Simulation summary

Ca₆NOSi₂ (Fm-3m) was studied in r²SCAN (remark: metallic, and in good metals electrons carry most of the heat), where its bulk-to-shear modulus ratio equals 1.44, its speed of sound (longitudinal) equals 6.96 km s⁻¹, its transverse acoustic velocity equals 4.18 km s⁻¹, its average speed of sound equals 4.63 km s⁻¹, its T_Debye equals 497 K and its minimum lattice thermal conductivity κ_min equals 1.1 W m-1 K-1. Fe₈GeSi₃Ti₄ (R-3m) was studied in r²SCAN, where its bulk-to-shear modulus ratio equals 1.49, its speed of sound (longitudinal) equals 8.02 km s⁻¹, its transverse acoustic velocity equals 4.77 km s⁻¹, its average speed of sound equals 5.29 km s⁻¹, its T_Debye equals 700 K and its minimum lattice thermal conductivity κ_min equals 1.9 W m-1 K-1. Within r²SCAN, NSb₃Sc₅ (P6₃/mcm) (remark: metallic, and in good metals electrons carry most of the heat) is found to have a bulk-to-shear modulus ratio of 1.71, a speed of sound (longitudinal) of 5.26 km s⁻¹, a transverse acoustic velocity of 3.01 km s⁻¹, an average speed of sound of 3.34 km s⁻¹, a T_Debye of 367 K and a minimum lattice thermal conductivity κ_min of 0.85 W m-1 K-1. AuLaS₂ (Pnnm) was studied in r²SCAN+rVV10, where its bulk-to-shear modulus ratio equals 2.90, its speed of sound (longitudinal) equals 3.49 km s⁻¹, its transverse acoustic velocity equals 1.69 km s⁻¹, its average speed of sound equals 1.90 km s⁻¹, its T_Debye equals 193 K and its minimum lattice thermal conductivity κ_min equals 0.44 W m-1 K-1. CrO₆Sr₂V (Fm-3m) was studied in r²SCAN+U, where its bulk-to-shear modulus ratio equals 1.61, its speed of sound (longitudinal) equals 7.85 km s⁻¹, its transverse acoustic velocity equals 4.58 km s⁻¹, its average speed of sound equals 5.08 km s⁻¹, its T_Debye equals 673 K and its minimum lattice thermal conductivity κ_min equals 1.9 W m-1 K-1. Within r²SCAN+rVV10, Cs3Rb2TlCl6 (C2/m) is found to have a bulk-to-shear modulus ratio of 2.54, a speed of sound (longitudinal) of 2.76 km s⁻¹, a transverse acoustic velocity of 1.40 km s⁻¹, an average speed of sound of 1.57 km s⁻¹, a T_Debye of 140 K and a minimum lattice thermal conductivity κ_min of 0.28 W m-1 K-1. Within r²SCAN, Tl2O3 (R-3c) is found to have a bulk-to-shear modulus ratio of 3.59, a speed of sound (longitudinal) of 4.12 km s⁻¹, a transverse acoustic velocity of 1.86 km s⁻¹, an average speed of sound of 2.09 km s⁻¹, a T_Debye of 256 K and a minimum lattice thermal conductivity κ_min of 0.74 W m-1 K-1. Within r²SCAN, CrCsP₂S₇ (C2) is found to have a bulk-to-shear modulus ratio of 1.72, a speed of sound (longitudinal) of 3.34 km s⁻¹, a transverse acoustic velocity of 1.91 km s⁻¹, an average speed of sound of 2.12 km s⁻¹, a T_Debye of 213 K and a minimum lattice thermal conductivity κ_min of 0.45 W m-1 K-1. CuGa₅PtSr (Imm2) was studied in r²SCAN (remark: metallic, and in good metals electrons carry most of the heat), where its bulk-to-shear modulus ratio equals 1.96, its speed of sound (longitudinal) equals 4.14 km s⁻¹, its transverse acoustic velocity equals 2.28 km s⁻¹, its average speed of sound equals 2.54 km s⁻¹, its T_Debye equals 287 K and its minimum lattice thermal conductivity κ_min equals 0.70 W m-1 K-1. Within r²SCAN+rVV10, Ba₂OSc₂Si₂ (I4/mmm) (remark: metallic, and in good metals electrons carry most of the heat) is found to have a bulk-to-shear modulus ratio of 1.30, a speed of sound (longitudinal) of 4.63 km s⁻¹, a transverse acoustic velocity of 2.85 km s⁻¹, an average speed of sound of 3.14 km s⁻¹, a T_Debye of 323 K and a minimum lattice thermal conductivity κ_min of 0.69 W m-1 K-1. Ca₂NbO₆Y (P2₁/c) was studied in r²SCAN, where its bulk-to-shear modulus ratio equals 1.86, its speed of sound (longitudinal) equals 7.54 km s⁻¹, its transverse acoustic velocity equals 4.22 km s⁻¹, its average speed of sound equals 4.70 km s⁻¹, its T_Debye equals 594 K and its minimum lattice thermal conductivity κ_min equals 1.6 W m-1 K-1. Ca₂CoO₆W (R3) was studied in r²SCAN+U, where its bulk-to-shear modulus ratio equals 2.26, its speed of sound (longitudinal) equals 6.02 km s⁻¹, its transverse acoustic velocity equals 3.17 km s⁻¹, its average speed of sound equals 3.55 km s⁻¹, its T_Debye equals 464 K and its minimum lattice thermal conductivity κ_min equals 1.3 W m-1 K-1.